First-principles data

LDA run on CaMnP2Rh (I-4m2, No. 119), -0.5% uniaxial strain along [100] finished: density of states within about 0.2 eV of the Fermi energy = 0.433 states/eV per atom, elastic strain energy = 0.294 meV atom⁻¹, σ (uniaxial, tension positive) = -1.245 GPa
PET-OMat-S (machine-learned potential) run on CuHfSn (P63mc, No. 186) (remark: without LO-TO splitting) finished: highest optical phonon frequency at Γ = 197 1/cm
PBEsol run on CuLaNiSc (Amm2, No. 38) (remark: without LO-TO splitting) finished: highest optical phonon frequency at Γ = 198 1/cm
SCAN run on AgCuGa2 (I-4m2) finished: density of states within about 0.2 eV of the Fermi energy = 0.329 states/eV per atom, average electron speed at the Fermi level = 10.67 10⁵ m/s